DFT results

Task: estimate the r2SCAN+rVV10 result for triclinic C4H18N2O9P2 [P-1].
Answer: mean Bader charge (C) 0.41 e, mean Bader charge (H) 0.34 e, mean Bader charge (P) 3.86 e, mean Bader charge (O) -1.46 e and mean Bader charge (N) -1.17 e

Q: What does r2SCAN+rVV10 give for tetragonal Tl9CmTe6 [I4/m]?
A: The sizes of spin moments (with spin-orbit coupling, Cm) is 6.68 μB.

Task: estimate the r2SCAN shifted to the HSE06 gap result for triclinic Ga2MnSe3S [P1].
Answer: refractive index at long wavelengths 2.46, electronic permittivity 6.05, refractive index at 589 nm 2.62, birefringence at long wavelengths 0.027, birefringence at 589 nm 0.032 and Abbe number 11

Task: estimate the r2SCAN+U result for orthorhombic MnCuLa2Sr2O8 [Pmmm].
Answer: states at the Fermi level per eV per atom of its element (Sr 4d) 0.003, states at the Fermi level per eV per atom of its element (La 5d) 0.009, states at the Fermi level per eV per atom of its element (La 4f) 0.003, states at the Fermi level per eV per atom of its element (Cu 3d) 0.14, states at the Fermi level per eV per atom of its element (Mn 3d) 0.26 and states at the Fermi level per eV per atom of its element (O 2p) 0.044

Task: estimate the r2SCAN+rVV10 result for monoclinic ordered SnTe0.5S1.5 [C2/m].
Answer: electron mass within layers 0.38 m_e, electron density of states mass 0.79 m_e, effective density of conduction states at 300 K 1.8e+19 per cm³, distance to the next conduction band 0.02 eV, hole mass 0.64 m_e and hole mass within layers 0.55 m_e

Q: What does r2SCAN+U give for monoclinic FeK2F6 [C2/m]?
A: The electron density of states mass is 6.7 m_e, the effective density of conduction states at 300 K is 4.4e+20 per cm³, the distance to the conduction bottom of the other spin is 1.71 eV, the hole mass is 7.0 m_e, the hole density of states mass is 9.1 m_e and the effective density of valence states at 300 K is 6.9e+20 per cm³.

Task: estimate the r2SCAN meta-GGA result for tetragonal Au4Ag4Cu [I4/mmm].
Answer: formation energy 0.0 eV per atom

Task: estimate the r2SCAN meta-GGA result for tetragonal ScPtBiO6 [P42nm].
Answer: electron density of states mass 0.48 m_e, effective density of conduction states at 300 K 8.5e+18 per cm³, distance to the next conduction band 0.51 eV, hole mass 3.2 m_e, hole density of states mass 4.7 m_e and effective density of valence states at 300 K 2.5e+20 per cm³